According to r²SCAN with HSE06 band edges, the amorphous HfO2–CoZr interface (remark: a learned potential made the glass; doubtful) has a p-type Schottky barrier of 4.421 eV.
At the r²SCAN+rVV10 level, cubic InP(100) covered by tetragonal ZnSnAs2(100), coincidence cell 2 shows a work of separation (WoS) of 1.98 J m⁻², a min. cross-interface atomic distance of 2.36 Å and an interfacial dipole shift of -0.20 eV.
According to r²SCAN+rVV10 with HSE06 band edges, monoclinic Nb6C5(11-1) on top of cubic HfO2(111) (remark: this method failed a lab check: a barrier's change between two metals on one substrate) has an n-type Schottky barrier of 1.37 eV and a p-type Schottky barrier of 4.06 eV.
According to r²SCAN+rVV10, RuAl(110) on WB(110) (α-MoB structure) has a work of separation (WoS) of 3.97 J m⁻², an effective work of adhesion min(W_sep, 2γ_metal) of 3.97 J m⁻², a contact angle (CA) of 62 deg and a separation between the metal and substrate slabs of 1.76 Å.
At the r²SCAN+rVV10 level, Fd-3m LaPt2(110) on P-62m CaP(10-10) shows a smallest cross-interface atomic separation of 2.50 Å and an interface dipole potential step ΔV of 0.53 eV.
At the r²SCAN+rVV10 level, hexagonal WN(0001) covered by cubic C(111) (remark: this method missed its lab check) shows an out-of-plane optical permittivity ε∞,⊥ of the film of 5.93.
According to r2SCAN meta-GGA, CoSi2 on β-Ga2O3(100) has an interface energy per unit area of 1.65 J m⁻².
At the r²SCAN+rVV10 level, Cr(110) on top of Sr-terminated SrZrO3(101) (remark: this method failed a lab check: a work of adhesion's change between two substrates) shows a work of separation (WoS) of 1.69 J m⁻², an effective work of adhesion min(W_sep, 2γ_metal) of 1.69 J m⁻² and a contact angle (CA) of 117 deg.
According to r²SCAN+rVV10, Fm-3m ZrN(100) on Pm-3m YAg(100) has a work of interfacial separation of 2.04 J m⁻², a smallest cross-interface atomic separation of 2.55 Å and a V_CPD of -1.23 eV.
At the r2SCAN meta-GGA level, Ge in place of Si at the interface of NiSi(100) on Si(111) (0.65×10¹⁴ per cm²) (remark: an idealized interface; this method failed its lab check) shows a ΔSBH for electrons (doped − undoped) of 0.00 eV.
At the r2SCAN meta-GGA level, the amorphous HfO2–HfNi interface (remark: a learned potential made the glass) shows a work function of the separated electrode of 3.602 eV and an ideal work of separation with unrelaxed surfaces of 3.489 J m⁻².
At the r²SCAN+rVV10 with HSE06 band edges level, orthorhombic NaAlF4(010) covered by rhombohedral Bi2Te2S(0001) shows a ΔEv (Bi2Te2S relative to NaAlF4) of 4.50 eV.
At the r²SCAN+rVV10 level, Nb(110) on Ta-ended Ta2AlC(0001) (211 MAX structure) (remark: this method failed its lab check) shows a work of separation (WoS) of 5.53 J m⁻², an effective work of adhesion min(W_sep, 2γ_metal) of 4.96 J m⁻² and a contact angle (CA) of 0 deg.
According to r²SCAN with HSE06 band edges, the 3C-SiC(100)/La3Sn7 interface (remark: this method failed its lab check) has an n-type Schottky barrier of 0.39 eV and a p-type Schottky barrier of 1.83 eV.
At the r²SCAN with HSE06 band edges level, Lu3Si5 on 4H-SiC(0001) (remark: this method failed its lab check) shows an n-type Schottky barrier of 1.20 eV and a p-type Schottky barrier of 1.94 eV.
At the HSE06 hybrid DFT level, C in place of Ge or Si at the interface of Ti5Si3(0001) on Si0.5Ge0.5(111) (1.88×10¹⁴ per cm²) (remark: another sort of site lies lower; the contact is strongly strained; a lone dopant may differ; an idealized interface; the same calculation in r2SCAN failed its lab check) shows a segregation energy E_seg from the Si0.5Ge0.5 interior of -2.91 eV, a segregation energy E_seg from the Ti5Si3 interior of -3.54 eV and a partition energy E_part (in Ti5Si3 − in Si0.5Ge0.5) of 0.63 eV.
According to r²SCAN+rVV10 with HSE06 band edges, cubic LaMg(100) on top of monoclinic As2Te3(100) (remark: this method failed a lab check: a barrier's change between two metals on one substrate) has an n-type Schottky barrier of 0.15 eV and a p-type Schottky barrier of 0.51 eV.
According to r2SCAN meta-GGA, V2H on GaN(10-10) has an interface energy per unit area of 0.88 J m⁻².
According to r²SCAN+rVV10 with HSE06 band edges, orthorhombic LaBO3(100) covered by rhombohedral Ga2O3(0001) has a ΔEv (Ga2O3 relative to LaBO3) of -0.20 eV and a ΔEc (Ga2O3 relative to LaBO3) of -2.30 eV.
At the r²SCAN+rVV10 level, rhombohedral RbTbS2(0001) covered by cubic SiGe(110) shows a work of interfacial separation of 0.34 J m⁻², a smallest cross-interface atomic separation of 3.57 Å and an interface dipole potential step ΔV of 3.11 eV.
At the r²SCAN+rVV10 level, Im-3m Ra(100) on I4/mcm Ba3SiO5(001) (remark: this method failed a lab check: work of separation) shows a work of interfacial separation of 0.82 J m⁻².
According to r²SCAN+rVV10 with HSE06 band edges, Co(0001) on top of NaF(001) has an n-type Schottky barrier of 4.05 eV.
According to r²SCAN+rVV10 with HSE06 band edges, P42/mnm RuO2(110) on P63/mmc BN(0001) (remark: this method failed a lab check: a barrier's change between two metals on one substrate) has an n-type Schottky barrier of 4.64 eV and a p-type Schottky barrier of 0.88 eV.
At the r²SCAN+rVV10 with HSE06 band edges level, cubic ZrN(100) on top of cubic ZnSe(110) (remark: this method failed a lab check: a barrier's change between two metals on one substrate) shows an n-type Schottky barrier of 0.55 eV and a p-type Schottky barrier of 1.79 eV.